Simulation summary

With r²SCAN+rVV10, we obtain for pilsenite (Bi4Te3) (space group R-3m) a real permittivity ε′ at 633 nm of 5.6 and an imaginary permittivity ε″ at 633 nm of 56.